Computed values

According to PBEsol ΔSCF on r2SCAN+rVV10 geometries, a surface Ge atom (bonded to 4 Ge; 1.4 Å below the surface's top heavy atom; one of 9 alike) of bare Ge(111), with adatoms and rest atoms (2×2) (remark: the real surface's full reconstruction is left out; a 3p hole stands in for the 3d one) has an EB(Ge 3d5/2) (E_vac = 0, calibrated to one experimental line) of 33.60 eV and a XPS chemical shift of Ge 3d5/2 from the substrate component of -0.25 eV.
According to HSE06 ΔSCF on r2SCAN+rVV10 geometries, a surface Ge atom (bonded to 3 Si, and to Al of the adsorbate; 0.3 Å below the adsorbate-free surface's top heavy atom) beside reacted AlEt3 (split into C4H10Al (on Ge) and C2H5 (on Si)) on bare Si0.5Ge0.5(100), with buckled dimers (p(2×2)) (coverage 0.82 per nm²) (remark: its lab check passed, but had no case like this; one random arrangement of the alloy; a 3p hole stands in for the 3d one; other products may be lower) has a Ge 3d5/2 BE (vs. E_vac of the adsorbate-free surface, one-point calibration to experiment) of 33.79 eV and a XPS chemical shift of Ge 3d5/2 from the substrate component of -0.15 eV.